Simulation summary

r2SCAN+rVV10//rev-vdW-DF2 predicts that (CH<sub>3</sub>)<sub>3</sub>CN ligand loss, Mo((CH<sub>3</sub>)<sub>3</sub>CN)2(N(CH<sub>3</sub>)<sub>2</sub>)2(ads) → Mo((CH<sub>3</sub>)<sub>3</sub>CN)(N(CH<sub>3</sub>)<sub>2</sub>)2(ads) + (CH<sub>3</sub>)<sub>3</sub>CN(ads), on Mo(110) with 14.3 Zn atoms/nm² preadsorbed (1.75 nm² cell) (remark: the same calculation in rev-vdW-DF2 missed its lab check on clean surfaces' barriers) has an activation energy (E<sub>a</sub>) relative to the adsorbed reactant state of 1.76 eV and a transition-state energy relative to the gas-phase reactant of 0.03 eV.
BEEF-vdW on rev-vdW-DF2 geometries gives an ordered monolayer of the carboxylic acid C13H23F3O2 (R-COOH → RCOO* + ½ H2, R = 12,12,12-trifluorododecyl) on bare Pt(111) (remark: not checked against measurements; a small difference, which magnifies errors) a grafting energy per additional molecule between grafting densities of 3.75 and 4.28 nm⁻² (negative = favourable) of 0.5 eV and a grafting energy per additional molecule between grafting densities of 4.28 and 5.00 nm⁻² (negative = favourable) of 0.4 eV.
HISS predicts that an N vacancy with added H and F near the interface of Al2O3 on GaN(0001) (1.5 Å into the GaN from interface 1, the Ga face, (0001), of GaN against Al2O3) (remark: one site in one model; includes a wider rearrangement of the stack; an unsure charge correction; not checked against measurements) has a binding energy of H and F relative to the free atoms (positive = bound), charge -3 in initial and final configurations of 7.81 eV.
r2SCAN with HSE06 band edges gives a substitutional Pt impurity at the Mg site (Pt<sub>Mg</sub>) in cubic ordered Mg<sub>0.25</sub>Zn<sub>0.75</sub>Se in #215 (an ordered alloy, in the growth that favours it most, with chemical potentials relative to the elements of -0.21 eV for Pt and -2.36 eV for Mg) (remark: not checked against measurements) a ΔE<sub>f</sub>(q = +2) with the Fermi energy at the VBM of 0.98 eV, a ΔE<sub>f</sub>(q = +1) with the Fermi energy at the VBM of 1.04 eV, a ΔE<sub>f</sub>(q = 0) with the Fermi energy at the VBM of 1.99 eV, a ΔE<sub>f</sub>(q = -1) with the Fermi energy at the VBM of 3.85 eV, a ΔE<sub>f</sub>(q = -2) with the Fermi energy at the VBM of 6.23 eV and a defect formation energy at mid-gap of 1.99 eV.